DFT results

Task: estimate the BLYP result for RuGe2 (space group Cmce) (-1% biaxial strain in the (001) plane).
Answer: density of electronic states g(E) within roughly 0.4 eV on either side of the Fermi level 0.692 states/eV per atom, strain-induced change in total energy 1.300 meV per atom and mean in-plane normal stress in the tension-positive convention -1.082 GPa

Task: estimate the PBEsol result for HfV3Se8 (space group P1) (on the lattice of HfZr3Se8).
Answer: density of electronic states g(E) within roughly 0.4 eV on either side of the Fermi level 0.555 states/eV per atom, spin polarisation near the Fermi level 80.22 % and largest single-site spin moment (m_max) 1.379 Bohr magnetons

Q: What does PBE give for orthorhombic RuIrCu6Al8 (space group Cmmm, orthorhombic) (+0.5% [100] uniaxial strain)?
A: The density of electronic states g(E) within roughly 0.4 eV on either side of the Fermi level is 0.300 states/eV per atom, the strain-induced change in total energy is 0.116 meV per atom and the stress along the uniaxial loading direction (positive for tension) is 0.471 GPa.

Task: estimate the optB88-vdW result for monoclinic WMoSeTe3 (space group Pm, monoclinic).
Answer: density of electronic states g(E) within roughly 0.4 eV on either side of the Fermi level 0.303 states/eV per atom

Task: estimate the PBE result for trigonal TaZr5C4Si2 (space group P-3m1, trigonal) (keeping the TaTi5C4Si2 lattice).
Answer: density of electronic states g(E) within roughly 0.4 eV on either side of the Fermi level 0.254 states/eV per atom

Task: estimate the r2SCAN result for hexagonal Nb2VN3 (space group P-6m2, hexagonal) (+2.4% (0001) biaxial strain).
Answer: density of electronic states g(E) within roughly 0.4 eV on either side of the Fermi level 0.206 states/eV per atom, strain-induced change in total energy 26.03 meV per atom and mean in-plane normal stress in the tension-positive convention 16.63 GPa

Q: What does PW91 give for tetragonal Ti3NbCo8 (space group P-4m2, tetragonal)?
A: The density of electronic states g(E) within roughly 0.4 eV on either side of the Fermi level is 1.406 states/eV per atom.

Q: What does r2SCAN give for hexagonal AlNbC2 (space group P-6, hexagonal)?
A: The density of electronic states g(E) within roughly 0.4 eV on either side of the Fermi level is 0.432 states/eV per atom.

Task: estimate the RPBE result for monoclinic CrWMoO9 (space group P2/m, monoclinic).
Answer: density of electronic states g(E) within roughly 0.4 eV on either side of the Fermi level 0.228 states/eV per atom

Q: What does LDA give for hexagonal TaRuN2 (space group P-6, hexagonal)?
A: The density of electronic states g(E) within roughly 0.4 eV on either side of the Fermi level is 0.629 states/eV per atom.

Task: estimate the rev-vdW-DF2 result for monoclinic Ti2Sn2S5Se3 (space group Pm, monoclinic) (keeping the Zr2Sn2S5Se3 lattice).
Answer: density of electronic states g(E) within roughly 0.4 eV on either side of the Fermi level 0.327 states/eV per atom

Task: estimate the SCAN result for orthorhombic CrPt2B3 (space group Amm2, orthorhombic) (keeping the CrNi2B3 lattice).
Answer: density of electronic states g(E) within roughly 0.4 eV on either side of the Fermi level 0.385 states/eV per atom

Q: What does LDA give for CdHgV4O8 (space group F-43m) (remark: not the ground state; doubtful)?
A: The density of electronic states g(E) within roughly 0.4 eV on either side of the Fermi level is 0.862 states/eV per atom and the spin polarisation near the Fermi level is 71.85 %.

Q: What does PBE give for Ni7Al2Ga2 (space group P-6m2)?
A: The density of electronic states g(E) within roughly 0.4 eV on either side of the Fermi level is 0.645 states/eV per atom.

Q: What does r2SCAN+D3(BJ) give for trigonal Nb3ReS4Se4 (space group P3m1, trigonal) ((0001) biaxial strain, ε_∥ = +2%, ε_⊥ = 0)?
A: The density of electronic states g(E) within roughly 0.4 eV on either side of the Fermi level is 0.637 states/eV per atom, the strain-induced change in total energy is 11.36 meV per atom and the mean in-plane normal stress in the tension-positive convention is 4.424 GPa.

Task: estimate the PBE result for SnSi2 (space group C2/m) (+2% uniaxial strain along [001]).
Answer: density of electronic states g(E) within roughly 0.4 eV on either side of the Fermi level 0.169 states/eV per atom, strain-induced change in total energy 2.626 meV per atom and stress along the uniaxial loading direction (positive for tension) 1.568 GPa

Task: estimate the PBE result for rhombohedral Mn3SeO6 (space group R-3, rhombohedral) (keeping the Mn3TeO6 lattice).
Answer: density of electronic states g(E) within roughly 0.4 eV on either side of the Fermi level 0.281 states/eV per atom, spin polarisation near the Fermi level 95.40 % and largest single-site spin moment (m_max) 4.056 Bohr magnetons

Task: estimate the PW91 result for Cr2WMoN4 (space group P3m1) (remark: doubtful).
Answer: density of electronic states g(E) within roughly 0.4 eV on either side of the Fermi level 0.582 states/eV per atom

Task: estimate the PBEsol result for orthorhombic TiFe3Ge8 (space group C222, orthorhombic).
Answer: density of electronic states g(E) within roughly 0.4 eV on either side of the Fermi level 0.620 states/eV per atom, spin polarisation near the Fermi level -17.78 % and largest single-site spin moment (m_max) 1.256 Bohr magnetons

Task: estimate the r2SCAN result for orthorhombic ScVNb2O8 (space group C222, orthorhombic) (keeping the ScAlNb2O8 lattice).
Answer: density of electronic states g(E) within roughly 0.4 eV on either side of the Fermi level 0.226 states/eV per atom, spin polarisation near the Fermi level 83.87 % and largest single-site spin moment (m_max) 1.672 Bohr magnetons

Task: estimate the r2SCAN result for Fe4Co3Ni (space group Im-3m).
Answer: density of electronic states g(E) within roughly 0.4 eV on either side of the Fermi level 0.685 states/eV per atom, spin polarisation near the Fermi level -58.85 % and largest single-site spin moment (m_max) 3.049 Bohr magnetons

Q: What does PBE+rVV10L give for tetragonal VNbO4 (space group I-4m2, tetragonal) (in the ferromagnetic phase)?
A: The density of electronic states g(E) within roughly 0.4 eV on either side of the Fermi level is 0.515 states/eV per atom, the spin polarisation near the Fermi level is 86.98 % and the largest single-site spin moment (m_max) is 1.657 Bohr magnetons.

Task: estimate the rVV10 result for PbP (space group C2/m).
Answer: density of electronic states g(E) within roughly 0.4 eV on either side of the Fermi level 0.420 states/eV per atom

Task: estimate the LDA result for Ti8N5 (space group P-4m2) (-0.75% biaxial strain in the (100) plane).
Answer: density of electronic states g(E) within roughly 0.4 eV on either side of the Fermi level 0.569 states/eV per atom

Q: What does PBEsol give for Co3NiSi8 (space group C2/m)?
A: The density of electronic states g(E) within roughly 0.4 eV on either side of the Fermi level is 0.265 states/eV per atom.

Q: What does PBE+D3(BJ) give for monoclinic Al3B5P8 (space group Pm, monoclinic)?
A: The density of electronic states g(E) within roughly 0.4 eV on either side of the Fermi level is 0.174 states/eV per atom.

Task: estimate the PBE result for orthorhombic Sn2SeTe3 (space group Imm2, orthorhombic).
Answer: density of electronic states g(E) within roughly 0.4 eV on either side of the Fermi level 0.299 states/eV per atom

Task: estimate the AM05 result for rhombohedral Hf8C5 (space group R-3m, rhombohedral).
Answer: density of electronic states g(E) within roughly 0.4 eV on either side of the Fermi level 0.398 states/eV per atom

Measurements on Pd3Fe (Cu3Au type, Pm-3m) find an ordered moment of 2.86 μB (for Fe).
Q: What does LDA give for tetragonal Pd3Fe (space group P4/mmm, tetragonal) (remark: not the ground state)?
A: The density of electronic states g(E) within roughly 0.4 eV on either side of the Fermi level is 1.146 states/eV per atom and the largest single-site spin moment (m_max) is 3.282 Bohr magnetons.

Q: What does WC give for tetragonal Be12Co (space group I4/mmm, tetragonal) ((001) biaxial strain, ε_∥ = -1.5%, ε_⊥ = 0)?
A: The density of electronic states g(E) within roughly 0.4 eV on either side of the Fermi level is 0.164 states/eV per atom, the strain-induced change in total energy is 4.516 meV per atom and the mean in-plane normal stress in the tension-positive convention is -6.112 GPa.

Task: estimate the r2SCAN result for pyrite-type CoSe2 (uniaxially strained by +2% along [111], zero transverse strain).
Answer: density of electronic states g(E) within roughly 0.4 eV on either side of the Fermi level 0.725 states/eV per atom

Task: estimate the LDA result for VO (space group I4/mmm).
Answer: density of electronic states g(E) within roughly 0.4 eV on either side of the Fermi level 0.802 states/eV per atom and largest single-site spin moment (m_max) 1.423 Bohr magnetons